Simulation summary

aqueous-phase Si–Br bond breaking by F⁻ attack on a Si(SiH3)3–Br cluster representing silicon after halogen etching, without additional explicit water molecules, etchant 1 mol L⁻¹, direct path (no adduct) by ωB97M-V/SMD//B3LYP-D4 (remark: this method missed its lab check; no saddle was found, so a constrained structure stands in for it; with so few waters the separated reactants lie too high, so the etchant seems too reactive) -> Gibbs energy of the transition state relative to the separated reactants (Si-F forms and Si-Br breaks, 25 °C) 19.2 kJ/mol
F⁻ attack on a GeH2(SiH3)-SiH3 cluster representing SiGe with Ge–Si bond rupture in aqueous medium, without additional explicit water molecules, etchant 1 mol L⁻¹, direct path (no adduct) by LC-ωPBE-D3(BJ)/SMD//B3LYP-D4 (remark: this method missed its lab check; no saddle was found, so a constrained structure stands in for it; with so few waters the separated reactants lie too high, so the etchant seems too reactive) -> Gibbs energy of the transition state relative to the separated reactants (Ge-F forms and Ge-Si breaks, 25 °C) 120.0 kJ/mol
the aqueous oxidation of the Ge-H bond of GeH(SiH3)2-H (a cluster model of SiGe) by H2O2 with HF, 3 further explicit waters, etchant at 1 mol/L, its parts already together, one-step oxidation by ωB97M-V/C-PCM//B3LYP-D4 (remark: this method missed its lab check; probably too high, as this functional overestimates saddles with a long O-O bond) -> Gibbs energy of the transition state relative to the separated reactants (Ge-O forms, H-O forms, Ge-H breaks, O-O breaks and H transfer, 25 °C) 156.2 kJ/mol